{"compound": "clean AlN(10-10)", "system": "N atom (in C2H6N; bonded to 2 C, and to Al of the surface) of the adsorbed product of the step Ti(NMe2)4 → Ti(NMe2)3* + NMe2*, coverage 1.08 per nm²", "method": "r²SCAN ΔSCF on r²SCAN+rVV10 geometries", "remark": "its lab check passed, but had no case like this; the product may have lower forms", "N 1s core ionization energy (relative to the vacuum level of the surface with no adsorbate, calibrated using one experimental peak) [eV]": 402.55, "binding energy offset of the nitrogen 1s photoemission peak from the substrate's own peak [eV]": 1.44, "initial-state term of ΔE_B(N 1s) relative to the substrate line [eV]": 0.93, "N 1s final-state shift vs. the substrate line [eV]": 0.51}
{"compound": "Si(100)-(2×1), with one H on each dimer atom, then modified (added HF: 0.8 per nm²)", "system": "recoil ejection of H from the surface, kick along the outward normal to the H atom, which has 1 H-Si bond to the surface and lies 0.01 Å below the highest atom, 1.18 nm² cell at 0 K", "method": "r2SCAN meta-GGA", "remark": "this method missed its lab check on differences between elements' cohesive energies", "unrelaxed removal energy of neutral H (all atoms fixed) [eV]": 3.51}
{"compound": "perovskite CaTiO3 with 4 Ca replaced by Sr and 4 Ti by Hf in a supercell of 8 formula units", "system": "one quasi-random cell, stress-free, space group P1, pseudocubic axes a ≤ b ≤ c", "method": "PBEsol on r²SCAN+rVV10 geometries", "remark": "not checked against measurements", "average a-axis dynamical effective charge of titanium [e]": 6.29, "average Z*_bb(Ti) [e]": 5.94, "average c-axis Born charge of titanium [e]": 5.52, "average a-axis dynamical effective charge of hafnium [e]": 5.93, "average Z*_bb(Hf) [e]": 5.95, "average c-axis Born charge of hafnium [e]": 5.83}
{"compound": "In on Hf's site near the interface of amorphous HfO2 on amorphous InGaZn4O7", "system": "2.0 Å into the amorphous HfO2 from interface 2, at a site bonded to 8 O", "method": "r2SCAN meta-GGA", "remark": "one site in one model; shallow levels aren't counted; includes a wider rearrangement of the stack", "lowest-formation-energy charge state with the Fermi level at the valence band edge of amorphous InGaZn4O7 [e]": 0.00, "equilibrium charge state at E_F = E_C in a-InGaZn4O7 [e]": -1}